DFT results

harmonic transition-state theory on rev-vdW-DF2 predicts that the reaction HI* → H* + I* on Rh(111) precovered with 1.9 (MeCp) per nm² (1.57 nm² cell) (remark: this method missed its lab check on clean surfaces' barriers; a bond is so stretched that an adsorbate may be little more than its pieces; includes a transfer of charge that depends on the cell, and is probably overstated; the saddle is mainly another motion than the bond's breaking) has a decadic logarithm of the forward rate coefficient in s⁻¹ at 200 °C of 11.8, a decadic logarithm of the forward rate coefficient in s⁻¹ at 300 °C of 11.9 and a decadic logarithm of the forward rate coefficient in s⁻¹ at 400 °C of 12.1.